DFT results

A (110)-oriented surface of BeZnO$_2$ (space group I$\bar{4}$2d) (9.0 Å thick) was studied in HSE06@PBE, where its calculated bandgap equals 4.58 eV.
A (11$\bar{2}$0)-oriented surface of YAlO$_3$ (yttrium orthoaluminate) (space group R$\bar{3}$c) (5.3 Å thick) was studied in PBEsol, where its electron affinity (EA) equals 2.32 eV.
KNa2Au3Sb2 (space group R3m) was studied in PBE (remark: doubtful: the cell and its end members may not have kept one structure), where its mixing energy relative to K$_3$Au$_3$Sb$_2$ and Na$_3$Au$_3$Sb$_2$ in the R$\bar{3}$m structure equals 32.67 meV atom⁻¹.
Sc$_3$Ga$_2$N$_5$ (space group C2/m) was studied in LDA, where its lattice parameter a equals 9.612 Å, its cell parameter along the b axis equals 4.400 Å, its unit cell dimension c equals 6.741 Å, its calculated density equals 5.541 g/cc, its average nearest-neighbor distance ⟨d$_{NN}$⟩ equals 2.097 Å and its cell angle beta (conventional cell) equals 133.6 degrees.